First-principles data

methylated a-SiO2 (SiOCH model) with 2.8 Si-CH3 and 1.4 OH per nm², reaction O-H* + MoF6 → O-MoF5* + HF, 10 Pa gas pressure, 1.45 nm² cell | transition-state theory on r²SCAN+rVV10 (remark: not checked against measurements; one patch of a glass that a learned potential made; the slab may have a lower form) | Arrhenius activation energy for desorption of the gaseous product at 250 °C: 0.28 eV | log10(A_des / s⁻¹) for the gaseous product at 250 °C: 15.3 | log10 k_des (k_des in s⁻¹) for the gaseous product at 250 °C: 12.6
beta-Si3N4 (0001) with 6.0 OH and 6.0 NH groups per nm², reaction Ru(tmm)(CO)3 → Ru(tmm)(CO)2* + CO (Ru(tmm)(CO)3 = tricarbonyl(trimethylenemethane)ruthenium) at a full inhibitor layer of (dimethylamino)trimethylsilane (bound by SiMe3(NMe2) + H* → SiC3H9* + C2H7N; 2.0 per nm²), less one molecule per cell,, 10 Pa gas pressure, 1.50 nm² cell | transition-state theory on rev-vdW-DF2//r²SCAN+rVV10 (remark: not checked against measurements; the slab has a lower form; with estimated vibrations) | Arrhenius activation energy for desorption of the gaseous product at 250 °C: 0.09 eV | log10 k_des (k_des in s⁻¹) for the gaseous product at 250 °C: 12.7